HSE06 run on SrCaZnAs2 (Cmc21) finished: cell volume per atom = 25 Å³ per atom
MGGAC run on Fe1 Mn1 Nb4 Ta4 (Cmmm, no. 65) finished: D(E) averaged from about 0.2 eV below to about 0.2 eV above E_F = 0.655 states/eV per atom